Calculated properties

[rev-vdW-DF2] H/Si(100)-(2×1) at 1 ML coverage (one H on each dimerized Si), band of the antisymmetric deformation of CH3 bonded to O (3 modes per cell) at the reacting site after the step Si-H* + Si(nPr)(OMe)3 → Si-Si(nPr)(OMe)2* + MeOH, 1.2 nm² per periodic cell (remark: the product may have lower forms): harmonic wavenumber (intensity-weighted mean) = 1438 cm-1
[PBEsol] SiO2(101) (α-cristobalite, 4.9 single silanols/nm²), band of the C-C stretch of CH bonded to two C and Hf (mixed with the bend of CH bonded to two C and Hf; the 2nd highest in wavenumber of 3 such; 6 modes per cell) at the reacting site after the step O-H* + Hf(MeCp)2Me(OMe) → O-Hf(MeCp)2(OMe)* + CH4, 1.6 nm² per periodic cell (remark: such values missed their lab check in r2SCAN+rVV10; the product may have lower forms): harmonic wavenumber (intensity-weighted mean) = 1383 cm-1